DFT results

Compound	System	Method	Remark	log10(k/s⁻¹) from the adsorbed state at 250 °C
clean (100)-oriented TiN surface	reaction [C4H10O3P]* + Ru(tmm)(CO)3 → [C4H10O3P]Ru(tmm)(CO)2* + CO (Ru(tmm)(CO)3 = tricarbonyl(trimethylenemethane)ruthenium) at a full inhibitor layer of butylphosphonic acid (bound by BuPO3H2 → PC4H10O3* + ½ H2; 5.6 per nm²), less one molecule per cell,, 1.78 nm² surface unit cell, gas-phase pressure of 10 Pa	transition-state theory on optB88-vdW//r2SCAN+rVV10	not checked against measurements; from a constrained structure, not a true saddle; with estimated vibrations	-27.5